Simulation summary

## Ge1 In1 P1 in P3m1
PET-OMat-S (machine-learned potential) results
lowest q = 0 optical phonon frequency ν$_{opt}$ (minus sign if imaginary): 47.42 cm^-1